Calculated properties

B2C2Tb in P4/mbm by DFT-r2SCAN => formation energy -0.6 eV/atom
Pt2Yb5 in C2/c by DFT-r2SCAN => single-crystal elastic constant C46 0.3 GPa
Pt9CuSn2 in P4/mmm by DFT-r2SCAN => Pt 5d orbital occupancy per atom 9.0, Pt 5d-band center vs. EF (occupied states) -3.34 eV, Cu 3d orbital occupancy per atom 9.7, Cu 3d-band center vs. EF (occupied states) -1.97 eV, Sn 5s orbital occupancy per atom 1.4, Sn 5s-band center vs. EF (occupied states) -8.11 eV
Sc2Ni2Al in C2/c by DFT-r2SCAN => width of the photon-energy range with hyperbolic dispersion 0.00 eV, average imaginary part of the interband relative permittivity (800–2500 nm) 41